{"formula": "tetragonal Al5Co4Mo", "sg": "P4/mmm", "xc": "HSE06", "remark": "doubtful: it includes the strain energy of another functional's geometry", "ΔHf [eV/atom]": -0.38}
{"formula": "rhombohedral Mg2PbSe4Sn", "sg": "R3m", "xc": "PET-OMat-S (machine-learned potential)", "ΔHf [eV/atom]": -0.83}
{"formula": "Ni2FeGaN", "sg": "P4/mmm", "xc": "PET-OMat-S (machine-learned potential)", "ΔHf [eV/atom]": -0.19}
{"formula": "monoclinic AlHgScSe2Te2", "sg": "C2", "xc": "WC", "remark": "doubtful: it includes the strain energy of another functional's geometry", "ΔHf [eV/atom]": -0.69}